Simulation summary

| Formula | Space group | System | Theory | Remark | Result |
|---|---|---|---|---|---|
| cubic RuCo2Ga | Fm-3m | - | DFT-PBEsol | - | cell volume per atom 12 Å^3/atom |
| orthorhombic SrIn2S2Se2 | Cccm | - | DFT (r2SCAN) | - | lowest optical-branch frequency at the BZ center (negative for an imaginary mode) 49.69 cm-1; mean κ_lat (T = 300 K) 1.923 W/mK; orientation-averaged phonon thermal conductivity at 300 K for isotopically pure material 1.938 W/mK |
| orthorhombic MgCd2S3 | Cmc21 | - | hybrid DFT (HSE06) | - | calculated smallest valence-to-conduction band gap at the same k-point 2.969 eV |
| trigonal Zr3SSe5 | P31m | - | MS1 | doubtful: it includes the strain energy of another functional's geometry | ΔHf -1.5 eV per atom |
| tetragonal Li3AgCl4 | I-42m | - | DFT-PBEsol | - | lowest optical-branch frequency at the BZ center (negative for an imaginary mode) 52.83 cm-1; mean high-frequency relative permittivity 2.883; mean long-wavelength refractive index 1.698; birefringence (ne − no) -0.005 |
| cubic ordered Sn0.25Ge0.75Te | Pm-3m | - | SCAN+rVV10 | - | cell volume per atom 27 Å^3/atom |
| trigonal InAl3P3Bi | P3m1 | pressure: 4.5 GPa | DFT-PBEsol | - | cell volume per atom 23 Å^3/atom |
| LaLuV2O8 | I-4m2 | - | DFT-PBEsol | - | mean high-frequency relative permittivity 4.396; mean κ_lat (T = 300 K) 3.861 W/mK; κL perpendicular to c at 300 K 3.638 W/mK; c-axis κ_lat at 300 K 4.309 W/mK; orientation-averaged phonon thermal conductivity at 300 K for isotopically pure material 3.864 W/mK; mean long-wavelength refractive index 2.097 |
| cubic Ba2SrWO6 | Fm-3m | - | DFT (r2SCAN) | - | ΔHf -3.0 eV per atom |
| delafossite ScCuO2 | R-3m | +1.5% (11-20) biaxial strain | optB88-vdW | - | lowest optical-branch frequency at the BZ center (negative for an imaginary mode) 131.4 cm-1 |
| orthorhombic Co5As | Cmmm | - | rev-vdW-DF2 | - | density of states N(E) averaged over approximately EF ± 0.2 eV 1.051 states/eV per atom; spin polarization around the Fermi energy -32.18 %; highest spin moment of any atom 1.365 μB |
| tetragonal Ru3CuAl2 | P4/mmm | - | MACE-MPA-0 (machine-learned potential) | - | ΔHf -0.3 eV per atom |